Compound & Case & Method & Remark & Number of free carriers each dopant contributes to the host bands \\
\hline
SiGe (F-43m) at a substitutional N doping level of 2.2×10²⁰ cm⁻³ (Ge-site dopant fraction x = 0.926%) & long-range-ordered alloy, periodic impurities in the neutral charge state, lattice vectors from r2SCAN before doping, defect point group 3m, SOC off & LAK on r²SCAN geometries & not checked against measurements; one dopant per cell can't show mixed charge states & 0.00 \\
2H-MoSe$_2$ (P63/mmc) with a substitutional F_Se density of 6.7×10²⁰ cm⁻³ (2.08% of the Se sublattice) & bulk layered crystal, periodic neutral dopants, undoped r2SCAN+rVV10 lattice, site symmetry m, no SOC & r²SCAN on r²SCAN+rVV10 geometries & not checked against measurements; another form is close in energy, and other methods may prefer it; one dopant per cell can't show mixed charge states & 0.00 \\
AlSb (F-43m) at a substitutional C doping level of 2.7×10²⁰ cm⁻³ (Al-site dopant fraction x = 1.56%) & neutral dopants in a periodic supercell, lattice constants fixed at the undoped r2SCAN+rVV10 values, without SOC & LAK on r²SCAN geometries & not checked against measurements; one dopant per cell can't show mixed charge states & 0.00 \\